Computed values

Calculations on the first intermediate in the aqueous cleavage of the B-O bond of B(OH)2-OSi(OH)3 (a cluster model of borosilicate glass) by H2SO4 (3 further explicit waters, etchant at 1 mol/L, its parts already together, associative path; at this point: adduct) with B3LYP-D4/C-PCM yield an internuclear distance of the scissile B–O bond to the leaving group of 1.404 Å.